Computed values

formula	space group	system	method	remark	maximum zone-center phonon frequency (no LO-TO splitting) [cm⁻¹]
SrRuP	P4/nmm	-	hybrid DFT (HSE06)	without LO-TO splitting	379
In4Al2AsPSb4	C2	at 2 GPa	hybrid DFT (HSE06)	without LO-TO splitting	360